Computed values

At the r2SCAN meta-GGA level, ScIn2S4 (space group Imma) shows a cell parameter a of 7.652 angstrom, a unit cell dimension b of 7.733 angstrom and a c-axis lattice parameter of 11.04 angstrom.
At the r2SCAN meta-GGA level, the point defect I_Te (next to 3 Be and 1 Zn) in BeZnTe2 (space group Pmn21) (sublattice concentration 1/16) shows a cell parameter a of 4.186 angstrom, a unit cell dimension b of 8.421 angstrom, a c-axis lattice parameter of 5.827 angstrom, a mean dopant-site bond length (CN = 4) of 2.761 angstrom and a change in average atomic volume of 0.814 %.
According to r2SCAN meta-GGA, the point defect Au_Ni (next to 3 Al, 7 Ni and 2 Zn) in Ni4ZnAl (space group C2/m) (sublattice concentration 1/24) has a cell parameter a of 8.445 angstrom, a unit cell dimension b of 2.610 angstrom, a c-axis lattice parameter of 6.818 angstrom, a mean dopant-site bond length (CN = 12) of 2.600 angstrom and a change in average atomic volume of 1.995 %.
According to r2SCAN meta-GGA, the point defect Ni_Pt in platinum monoboride (space group R-3m) (sublattice concentration 1/14) has a cell parameter a of 3.051 angstrom, a c-axis lattice parameter of 16.99 angstrom, a mean dopant-site bond length (CN = 4) of 2.015 angstrom and a change in average atomic volume of -1.831 %.